DFT results

With TM, we obtain for Pt5Zn3 in Cmmm (+2% uniaxial strain along [001], other dimensions held) a computed band gap of 0.00 eV.
With BLYP, we obtain for Y2Ir2Co in Immm (at 5 GPa) a computed band gap of 0.00 eV.
Calculations on Ni7Ag in #225 with HSE06 hybrid DFT yield a computed band gap of 0.00 eV.
With HSE06 hybrid DFT, we obtain for famatinite (Cu3SbS4) (uniaxially strained by -0.5% along [001]) (remark: doubtful) a computed band gap of 0.46 eV. Experimentally, unstrained Cu3SbS4 (famatinite, I-42m) has a band gap of 0.74 eV (298 K).
Calculations on Sc4CoPd2Zn in #166 with PBEsol+DMFT yield a computed band gap of 0.00 eV.
With HSE06+D3(BJ), we obtain for C12H8AuN5O3 in #5 ((001)-plane biaxial strain: +1.5%) a computed band gap of 2.40 eV.
With M08-HX, we obtain for ordered In0.5Al0.5Te in #8 (uniaxial strain ∥ [100]: +3%, transverse dimensions constant) a computed band gap of 3.36 eV.
Calculations on Sr2RuPt3Si4 in P-4m2 with HSE06 hybrid DFT yield a computed band gap of 0.00 eV.
With HSE06 hybrid DFT, we obtain for delafossite CuInO2 in #166 (under +1.12% shear between [0001] and [11-20]) a computed band gap of 1.70 eV.
Calculations on Ca3SnO5 in #140 with GGA-PBEsol yield a computed band gap of 1.19 eV.
With r2SCAN meta-GGA, we obtain for ordered AgAl0.5Ga0.5Se2 in #82 ((001)-plane biaxial strain: -0.8%) a computed band gap of 1.28 eV.
Calculations on HfRu2TiN2 in Pm (on the lattice of HfZr2TiN2) with r2SCAN meta-GGA yield a computed band gap of 0.00 eV.
With mBJ, we obtain for WMoSSe3 in Pm (-0.8% uniaxial strain along [010]) a computed band gap of 1.07 eV.
With B1WC, we obtain for CaLa2ZrO6 in #146 a computed band gap of 5.82 eV.
Calculations on KBe2F5 in #5 with HSE06 hybrid DFT yield a computed band gap of 9.47 eV.
With mBJ, we obtain for chalcopyrite AgAlTe2 a computed band gap of 2.02 eV. Measurements on it find a band gap of 2.27 eV (chalcopyrite, direct).